DFT results

monoclinic Hf₂ZrS₄Se₂ in C2/m
functional: PBE+D3(BJ)
m_h* (harmonic average over directions): 0.532 mₑ

InAlO3 in Cm
functional: PBE+D3(BJ)
remark: doubtful
m_h* (harmonic average over directions): 2.744 mₑ

monoclinic InGaAlN₃ in P2₁
functional: revPBE+D3(BJ)
m_h* (harmonic average over directions): 0.472 mₑ

monoclinic In₂Ga₂SSe₃ in Cm
functional: PBE+D3
m_h* (harmonic average over directions): 0.160 mₑ

monoclinic InGa₅Te₆ in Cm
functional: rev-vdW-DF2
m_h* (harmonic average over directions): 0.236 mₑ

monoclinic SnGeSeS₃ in Pm
functional: DFT (LDA)
remark: doubtful: the gap is so narrow that the bands may be inverted
m_h* (harmonic average over directions): 0.693 mₑ

triclinic Ba₄SeS₇ in P1
functional: WC
m_h* (harmonic average over directions): 1.297 mₑ
mixing energy relative to BaSe₂ and BaS₂ in the C2/c structure: 7.674 meV per atom

monoclinic Ca₂ZrTiO₆ in C2/m
functional: PBE+U
remark: doubtful
m_h* (harmonic average over directions): 2.181 mₑ